{"formula": "gaseous Ru(PF3)5", "case": "name: pentakis(trifluorophosphine)ruthenium", "xc": "ωB97M-V without VV10//ωB97X-D3(BJ)", "remark": "not checked against measurements", "average static electronic dipole polarizability [Å^3]": 22.3}
{"formula": "gaseous YCp2(SiH3)", "case": "name: bis(cyclopentadienyl)(silyl)yttrium", "xc": "ωB97M-V without VV10//ωB97X-D3(BJ)", "remark": "not checked against measurements", "average static electronic dipole polarizability [Å^3]": 26.0}